formula	space group	system	method	result
trigonal molybdenum manganese gallium carbide (MoMnGaC)	P-3m1	(11-20) surface plane, film thickness 5.9 Å	HSE12	density of states within about 0.2 eV of the Fermi level 0.239 states/eV per atom; spin polarisation near the Fermi level -2.00 %; largest spin moment on one atom 3.636 μB
Ti3CuZn2	P4/mmm	(110) surface, 3.9 Å film	r2SCAN	density of states within about 0.2 eV of the Fermi level 1.836 states/eV per atom
monoclinic yttrium zinc silicide (Y3Zn2Si4)	C2/m	neutral native Y interstitial, 27 atoms per supercell	HISS	density of states within about 0.4 eV of the Fermi level 0.271 states/eV per atom
In3Al2AsSb4	C2	(100) surface, 9.9 Å film	HSE06	mean distance to the nearest neighbour 2.672 Å; distance between the film's outermost nuclei 8.646 Å; shortest distance between two atoms 2.479 Å